{"formula": "tetragonal CsNi(CN)2Br", "sg": "I4/mmm", "xc": "r²SCAN", "electron density of states mass [m_e]": 7.5, "effective density of conduction states at 300 K [per cm³]": 5.2e+20, "distance to the next conduction band of its spin [eV]": 0.55, "hole mass [m_e]": 1.5, "hole density of states mass [m_e]": 3.2, "effective density of valence states at 300 K [per cm³]": 1.4e+20}
{"formula": "tetragonal Ag2FeI4", "sg": "I-42m", "xc": "r²SCAN+U+rVV10", "electron density of states mass [m_e]": 6.4, "effective density of conduction states at 300 K [per cm³]": 4.1e+20, "distance to the next conduction band of its spin [eV]": 0.11, "hole mass [m_e]": 2.0, "hole density of states mass [m_e]": 6.3, "effective density of valence states at 300 K [per cm³]": 4e+20}
{"formula": "triclinic B8P4Br6", "sg": "P-1", "xc": "r²SCAN+rVV10", "electron density of states mass [m_e]": 4.7, "effective density of conduction states at 300 K [per cm³]": 2.5e+20, "distance to the next conduction band [eV]": 0.23, "hole mass [m_e]": 1.2, "hole density of states mass [m_e]": 1.5, "effective density of valence states at 300 K [per cm³]": 4.5e+19}
{"formula": "triclinic C8H6Cl2O2", "sg": "P-1", "xc": "r²SCAN+rVV10", "electron density of states mass [m_e]": 2.8, "effective density of conduction states at 300 K [per cm³]": 1.2e+20, "distance to the next conduction band [eV]": 0.11, "hole mass [m_e]": 16, "hole density of states mass [m_e]": 13, "effective density of valence states at 300 K [per cm³]": 1.1e+21}
{"formula": "rhombohedral Sr2Ca(BO3)2", "sg": "R-3m", "xc": "r²SCAN", "electron density of states mass [m_e]": 0.56, "effective density of conduction states at 300 K [per cm³]": 1.1e+19, "distance to the next conduction band [eV]": 1.47, "hole mass [m_e]": 1.5, "hole density of states mass [m_e]": 2.1, "effective density of valence states at 300 K [per cm³]": 7.8e+19}
{"formula": "hexagonal Cs3Na2CuAs2", "sg": "P6_3/mmc", "xc": "r²SCAN+rVV10", "electron density of states mass [m_e]": 0.26, "effective density of conduction states at 300 K [per cm³]": 3.4e+18, "distance to the next conduction band [eV]": 0.39, "hole mass [m_e]": 2.1, "hole density of states mass [m_e]": 4.8, "effective density of valence states at 300 K [per cm³]": 2.7e+20}
{"formula": "tetragonal Ba4Hf3O10", "sg": "I4/mmm", "xc": "r²SCAN", "electron density of states mass [m_e]": 1.4, "effective density of conduction states at 300 K [per cm³]": 4e+19, "distance to the next conduction band [eV]": 0.00, "hole mass [m_e]": 3.8, "hole density of states mass [m_e]": 7.7, "effective density of valence states at 300 K [per cm³]": 5.4e+20}
{"formula": "Th2Ta2O9", "sg": "C2221", "xc": "r²SCAN", "electron density of states mass [m_e]": 2.3, "effective density of conduction states at 300 K [per cm³]": 8.9e+19, "distance to the next conduction band [eV]": 0.02, "hole mass [m_e]": 3.2, "hole density of states mass [m_e]": 4.2, "effective density of valence states at 300 K [per cm³]": 2.1e+20}
{"formula": "monoclinic C14H9ClN2O2", "sg": "P2_1", "xc": "r²SCAN+rVV10", "electron density of states mass [m_e]": 9.3, "effective density of conduction states at 300 K [per cm³]": 7.1e+20, "distance to the next conduction band [eV]": 0.00, "hole mass [m_e]": 6.1, "hole density of states mass [m_e]": 12, "effective density of valence states at 300 K [per cm³]": 1e+21}
{"formula": "tetragonal Li5Ce5Si4N12", "sg": "P-4b2", "xc": "r²SCAN", "electron density of states mass [m_e]": 3.2, "effective density of conduction states at 300 K [per cm³]": 1.4e+20, "distance to the next conduction band of its spin [eV]": 0.00, "distance to the conduction bottom of the other spin [eV]": 0.24, "hole density of states mass [m_e]": 20, "effective density of valence states at 300 K [per cm³]": 2.3e+21}
{"formula": "GdAu2(SO4)4", "sg": "C2/m", "xc": "r²SCAN", "electron density of states mass [m_e]": 9.1, "effective density of conduction states at 300 K [per cm³]": 6.9e+20, "distance to the next conduction band of its spin [eV]": 0.20, "distance to the conduction bottom of the other spin [eV]": 0.01, "hole mass [m_e]": 4.3, "hole density of states mass [m_e]": 2.9}
{"formula": "α-LiErO2", "xc": "r²SCAN", "electron density of states mass [m_e]": 0.47, "effective density of conduction states at 300 K [per cm³]": 8.1e+18, "distance to the next conduction band [eV]": 0.43, "hole mass [m_e]": 0.90, "hole density of states mass [m_e]": 6.9, "effective density of valence states at 300 K [per cm³]": 4.5e+20}